First-principles data

Q: What does r²SCAN give for Na2RuSbO6 (space group C2/m)?
A: The volume is 11 Å³ per atom.

Task: estimate the PBE result for LiTiPd2Sb2 (space group I-42d).
Answer: volume 20 Å³ per atom